Y5Zr (space group Amm2)
functional: r2SCAN meta-GGA
elastic constant (C44): 26.4 GPa
elastic constant (C55): 25.1 GPa
elastic constant (C66): 27.7 GPa

Gd6C3Cl5 (space group C2/m)
functional: r2SCAN meta-GGA
daylight through a 10 nm film: 65 %
width of hyperbolic range: 0.52 eV
mean interband ε2 from 800 to 2500 nm: 5.4